| formula | symmetry | system | method | result | expt. |
|---|---|---|---|---|---|
| BeZn₂STe₂ | P6₃mc, no. 186 | +3% equibiaxial strain in (112̄0) | r²SCAN | calculated direct gap E_g,dir 0.698 eV | - |
| Ca₃Mg intermetallic | Pm3̄m, no. 221 | - | PBEsol+D3(BJ) | formation enthalpy -0.01 eV per atom | - |
| YCo₂BGe | I4mm, no. 107 | - | r²SCAN | calculated bandgap energy 0.00 eV | - |
| Mg4CuGa | I422 | - | HSE06 | lowest ω_opt(Γ) (< 0 if imaginary) 117.1 cm-1 | - |
| dititanium oxide | Cmcm, no. 63 | - | LDA (VWN) | DOS within ~0.2 eV of E_F 0.437 states/eV per atom | - |
| Mn₂CoGa intermetallic | P4mm, no. 99 | - | r²SCAN | DOS within ~0.2 eV of E_F 0.560 states/eV per atom; mean Fermi velocity ⟨v_F⟩ 3.252 10⁵ m/s; spin polarisation near the Fermi level -23.78 % | - |
| TaW₄ intermetallic | I4/mmm, no. 139 | - | PET-OMAD-S (machine-learned potential) | G_VRH 106.2 GPa; Young's modulus (Voigt–Reuss–Hill average) 281.4 GPa; elastic modulus C11 406.3 GPa; elastic modulus C12 203.2 GPa; elastic modulus C13 197.7 GPa; elastic modulus C33 397.7 GPa | Ta0.2W0.8 (alloy, Im-3m): Young's modulus 321 GPa (polycrystal, powder metallurgy, read from smoothed curve) |
| Cu2MgGeSe4 | I-42m | - | PBEsol | formation enthalpy -0.46 eV per atom | - |